First-principles data

Compound & Space group & Method & Result & lab value \\
\hline
tetragonal Cu2BeTe2 & P-4m2, No. 115 & DFT (r2SCAN) & density 6.37 g/cm³; energy above competing phases 186 meV/atom; cohesive energy 3.27 eV/atom & - \\
hexagonal BaAs4O6S & P6/mmm, No. 191 & optB86b-vdW & density 4.79 g/cm³ & - \\
cubic Tl2Ti2O7 & Fd-3m, No. 227 & r2SCAN+rVV10 & density 7.93 g/cm³; energy above competing phases 79 meV/atom; cohesive energy 5.30 eV/atom & - \\
LiSiBO4 & I-4 & DFT (r2SCAN) & density 2.77 g/cm³; energy above competing phases -8 meV/atom; cohesive energy 6.17 eV/atom & - \\
triclinic Cu8Sn2S9 & P1, No. 1 & DFT (r2SCAN) & density 4.83 g/cm³; cohesive energy 3.76 eV/atom; states at Fermi level 0.44 per eV per atom & - \\
rhombohedral PbTi2SnO6 & R3, No. 146 & r2SCAN+rVV10 & density 5.62 g/cm³; energy above competing phases 35 meV/atom; cohesive energy 5.93 eV/atom & - \\
tetragonal La2Si & I4/mcm, No. 140 & DFT-PBE & density 5.65 g/cm³; energy above competing phases 103 meV/atom; cohesive energy 4.77 eV/atom; states at Fermi level 1.34 per eV per atom & - \\
orthorhombic AlOCl (aluminum oxychloride) & Pmmn, No. 59 & DFT (r2SCAN) & density 2.83 g/cm³; energy above competing phases -1 meV/atom; cohesive energy 5.21 eV/atom & density 2.6 g/cm³ (powder, X-ray density, X-ray diffraction) \\